DFT results

[DFT (r2SCAN)] N solute at the (101̄3)[12̄10] symmetrical tilt grain boundary in hcp Ru, interstitial site of lowest energy, 1 impurity atom per 0.67 nm² (remark: this method missed its lab check): segregation energy from an interstitial site in bulk Ru (negative if bound) = -1.35 eV